First-principles data

Formula & Space group & Method & Result \\
\hline
Sc4GeAs2P & P2/m & r2SCAN & position of the reflectivity dip 620 nm; reflectance at the dip 36 % \\
CsMg4AsP2 & P4/mmm & HSE06 & calculated band gap E_g 1.85 eV \\
Ba2AmTiO6 & Fm-3m & HSE06 & calculated band gap E_g 2.65 eV \\
La3Ni2In3 & P-62m & r2SCAN & E_f -0.48 eV atom⁻¹ \\